Calculated properties

DFT-PBEsol predicts that Cu diffusion along the Σ5 (001) twist grain boundary in fcc Ir (remark: the same calculation in r2SCAN missed its lab check) has an energy change on segregation from the lowest-energy site in bulk Ir (negative if energetically favourable) of -0.29 eV.